Calculated properties

TiGaB in P-6m2; AM05 (remark: doubtful: it includes the strain energy of another functional's geometry); enthalpy of mixing ΔH_mix from the P6/mmm end members TiB2 and TiGa2: 414.5 meV/atom